At the r²SCAN+rVV10 level, monoclinic BiIn2GaS6 (space group P21/m, No. 11) shows a hole mass (along [101]) of 1.1 m_e, a hole mass (along b) of 1.2 m_e and a hole mass (at 6° from [10−1]) of 6.9 m_e.
At the r²SCAN+U level, tetragonal BaTbMn2O5 (space group P4/nmm, No. 129) shows an electrons per atom (filled shells, O 2p) of 5.1 and a band centre from the Fermi level (filled shells, O 2p) of -4.08 eV.